Calculated properties

formula	space group	case	theory	remark	principal ⁵³Cr hyperfine value (smallest in size) [MHz]	principal ⁵³Cr hyperfine value (middle in size) [MHz]	principal ⁵³Cr hyperfine value (largest in size) [MHz]	core-polarization part of the isotropic ⁵³Cr hyperfine coupling [MHz]
low quartz (silicon(IV) oxide)	-	substitutional Cr impurity at the Si site, charge 0, spin 1, about C2 symmetry, nucleus: Cr with 4 O at 1.74 Å, part of the defect and with the most spin	HSE	transition-metal guests' couplings missed their lab check; the orbital term is left out, and may be large	25.1	26.1	26.2	50.0
wurtzite GaN	P63mc	Cr on Ga's site, charge 0, spin 3/2, about C1 symmetry, nucleus: Cr with 4 N at 1.95 to 1.99 Å, part of the defect and with the most spin	HSE	transition-metal guests' couplings missed their lab check; the orbital term is left out, and may be large	13.4	19.8	31.3	51.6